{"formula": "Ca3 Ga1 In2 Mg3", "case": "(101̄0)-cut slab, approximately 14 Å thick, indexed in the ordered unit cell, with Li on the outermost Ca sites", "xc": "HISS", "electron work function [eV]": 3.5}
{"formula": "MnFe8Pt3", "sg": "P2/m", "case": "Pb substituting for Pt (next to 11 Fe and 1 Mn), 1 in 6", "xc": "GGA-PBEsol", "remark": "not the ground state", "near-Fermi-level density of states (DOS, window half-width ≈ 0.4 eV) [states/eV per atom]": 1.222, "spin polarisation of the electronic states near the Fermi level [%]": -21.34, "net spin magnetization integrated over the cell [μ_B]": 47.82, "largest atomic spin magnetic moment [μ_B]": 3.063}
{"formula": "Cr1 S3 Th1", "sg": "Pnma, No. 62", "xc": "SevenNet-0 (machine-learned potential)", "remark": "not the ground state", "cell volume per atom [Å3/atom]": 21}
{"formula": "ordered Sr₀.₂₅Ca₀.₇₅Zn₂", "sg": "P3m1, No. 156", "case": "neutral V(Zn) defect (site 2 of 4), 36-atom host supercell, chemical potentials taken from the elemental phases", "xc": "HSE", "remark": "doubtful: it includes the strain energy of another functional's geometry", "energy of formation [eV]": 1.5}
{"formula": "CsRbPuO2Br4", "sg": "Cm", "xc": "r²SCAN", "largest atomic spin magnetic moment [μ_B]": 2.315}
{"formula": "Cd1 Hg1 S3 Zn1", "sg": "P1, No. 1", "case": "Li(Zn) defect, on 1 of 4 sublattice sites", "xc": "PET-OMat-S+D3(BJ) (machine-learned potential)", "substitutional energy [eV]": -0.4}
{"formula": "Au5 Zn2", "sg": "C2/c, No. 15", "case": "(110) slab, film thickness 9.1 Å", "xc": "r2SCAN+SOC", "near-Fermi-level density of states (DOS, window half-width ≈ 0.2 eV) [states/eV per atom]": 0.296}
{"formula": "Al1 Cu1 Pd1 Rh1", "sg": "F4̄3m, No. 216", "case": "neutral Rh(Pd) defect, 32-atom host supercell, chemical potentials taken from the elemental phases", "xc": "optB86b-vdW", "remark": "doubtful: it includes the strain energy of another functional's geometry", "energy of formation [eV]": 0.3}